First-principles data

crystal & space group & system & theory & remark & result \\
\hline
lanthanum(III) oxide & P-3m1 & A-type structure, in tension along [10-10], other stresses relaxed & r²SCAN & - & lowest normal-mode frequency of a small supercell at tensile strain ε = 22.5% (centre-of-mass translations omitted, negative for an unstable mode) -0.35 THz \\
molybdenum disilicide & I4/mmm & C11b-type structure, isotropic in-plane tensile strain in (110), perpendicular lattice spacing optimized & r²SCAN & past the first instability in r2SCAN & min. phonon freq. (10% biaxial strain, small-supercell q-points, excl. Γ acoustic modes, imaginary if < 0) -2.98 THz; min. phonon freq. (12% biaxial strain, small-supercell q-points, excl. Γ acoustic modes, imaginary if < 0) -4.32 THz \\
silicon carbide & F-43m & under uniaxial tension along [110], all other stress components relaxed & r²SCAN & - & lowest normal-mode frequency of a small supercell at tensile strain ε = 22.5% (centre-of-mass translations omitted, negative for an unstable mode) 7.01 THz \\
carbon & Fd-3m & under uniaxial compression along [111], all other stress components relaxed & r²SCAN & - & lowest vibrational frequency of a small supercell strained 26% in compression (rigid translations removed, imaginary shown as negative) 15.28 THz \\
ruthenium metal & Fm-3m & under uniaxial tension along [111], all other stress components relaxed & r²SCAN & past the first instability in r2SCAN & lowest normal-mode frequency of a small supercell at tensile strain ε = 5% (centre-of-mass translations omitted, negative for an unstable mode) -2.26 THz; lowest normal-mode frequency of a small supercell at tensile strain ε = 10% (centre-of-mass translations omitted, negative for an unstable mode) -4.38 THz; lowest normal-mode frequency of a small supercell at tensile strain ε = 15% (centre-of-mass translations omitted, negative for an unstable mode) -5.34 THz \\
gallia & C2/m & isostructural with β-Ga2O3, a > c > b, 104° between a and c, [010] tensile strain under uniaxial stress conditions & r²SCAN & - & lowest normal-mode frequency of a small supercell at tensile strain ε = 5% (centre-of-mass translations omitted, negative for an unstable mode) 3.17 THz; lowest normal-mode frequency of a small supercell at tensile strain ε = 7.5% (centre-of-mass translations omitted, negative for an unstable mode) 2.72 THz \\
titanium mononitride & Fm-3m & under uniaxial tension along [221], all other stress components relaxed & r²SCAN & past the first instability in r2SCAN & lowest normal-mode frequency of a small supercell at tensile strain ε = 15% (centre-of-mass translations omitted, negative for an unstable mode) -2.08 THz; lowest normal-mode frequency of a small supercell at tensile strain ε = 22.5% (centre-of-mass translations omitted, negative for an unstable mode) -3.36 THz \\
tungsten disilicide & I4/mmm & C11b-type structure, compressive loading in the [110] direction, uniaxial stress state & r²SCAN & past the first instability in r2SCAN & lowest vibrational frequency of a small supercell strained 16% in compression (rigid translations removed, imaginary shown as negative) -2.59 THz \\
tungsten & Im-3m & uniaxial tension along [111] superimposed on a constant hydrostatic pressure of 8 GPa, other stress components relaxed, stress and strain relative to the hydrostatic state & r²SCAN & - & lowest normal-mode frequency of a small supercell at tensile strain ε = 22.5% (centre-of-mass translations omitted, negative for an unstable mode) 2.38 THz \\
iridium & Fm-3m & pure shear stress on the (110) plane in the [001] direction & r²SCAN & - & lowest phonon frequency on a small supercell's q-grid at shear strain γ = 7% (zone-center acoustic modes omitted, negative for an unstable mode) 2.16 THz; lowest phonon frequency on a small supercell's q-grid at shear strain γ = 10.5% (zone-center acoustic modes omitted, negative for an unstable mode) 0.49 THz \\
Au & Fm-3m & in shear on (001) along [110], other stresses relaxed & r²SCAN & past the first instability in r2SCAN & lowest phonon frequency on a small supercell's q-grid at shear strain γ = 10.5% (zone-center acoustic modes omitted, negative for an unstable mode) 0.82 THz \\
nickel monoaluminide & Pm-3m & relaxed (110)[001] shear, constant hydrostatic P = 8 GPa, stress and strain measured from the pressurized state & r²SCAN & - & lowest phonon frequency on a small supercell's q-grid at shear strain γ = 14% (zone-center acoustic modes omitted, negative for an unstable mode) 2.68 THz; lowest phonon frequency on a small supercell's q-grid at shear strain γ = 17.5% (zone-center acoustic modes omitted, negative for an unstable mode) 1.53 THz \\